DFT results

DFT (PBEsol) run on In3Au2Sb5 [C2/m] finished: volume = 25.5 Å^3/atom
r2SCAN meta-GGA run on Au5Ag2In3 [C2/c], (001) surface, 10.3 Å film finished: distance between the top and bottom atomic planes of the slab = 8.993 angstrom
r2SCAN meta-GGA run on BaFe2H6 [P6/mmm], (10-11) surface, 6.2 Å film finished: net spin moment = 0.56 μB per atom
BEEF-vdW run on (001)-oriented Ge₃Y₂ surface [Immm, no. 71], 4.2 Å slab finished: calculated band gap = 0.00 eV
HSE06 hybrid DFT run on Al₄GaLa₃O₁₄Sn [C2, no. 5] finished: calculated band gap = 5.77 eV
HSEsol run on As₂BaSb [C2/m, no. 12], Bi at the Sb position (Bi(Sb)), 1 of 8 replaced finished: DOS within ~0.4 eV of E_F = 0.062 states/eV per atom
DFT (PBEsol) run on CrPdP, (10-10) film, about 11 Å thick finished: work function = 4.36 eV
DFT (PBEsol) run on F₆SnTi [C2/c, no. 15], neutral interstitial H (Hᵢ), 48-atom host supercell finished: total spin magnetic moment of the cell = 1 μ_B, largest on-site spin moment = 0.209 μ_B
DFT (PBEsol) run on Na₂S₄SbSc [P2/m, no. 10] finished: conduction-band effective mass = 0.83 m0
DFT (PBEsol) run on C₂La₃N₃Rh₂ [I4/mmm, no. 139], neutral La-site vacancy (V(La)) (13-fold site), 50-atom cell, chemical potentials of the pure elements finished: energy of formation = 3.64 eV
HSE06 hybrid DFT run on Ag₃Al₂O₆Sc [C2/m, no. 12] (remark: doubtful: it includes the strain energy of another functional's geometry) finished: formation energy referenced to the R3̄m phases of AgAlO₂ and AgScO₂ = 27.81 meV/atom
r2SCAN meta-GGA run on TiSi (titanium monosilicide) [Cmcm, no. 63], (010)-oriented surface, 18.6 Å slab finished: work function = 3.48 eV